Calculated properties

formula	case	theory	remark	bonded O–H distance [Å]	bonded O–Sn distance [Å]	accepted H-bond length (H···acceptor, O donor) [Å]	height above the topmost non-hydrogen atom of the adsorbate-free surface [Å]
SiO₂(101) (α-cristobalite, single SiOH: 4.9 nm⁻²)	O atom (in C6H20HfN3O3Sn; bonded to H and Sn; accepting an H bond from O) of the adsorbed product of the step Sn-O-H* + Hf(NMe2)4 → Sn-O-Hf(NMe2)3* + HNMe2 (earlier: SnCl4 binds at O-H and loses Cl as HCl, then H2O replaces the grafted group's Cl with OH, releasing HCl (three times)), at a coverage of 0.61/nm²	r²SCAN+rVV10	the product may have lower forms	0.96	2.00	1.70	1.2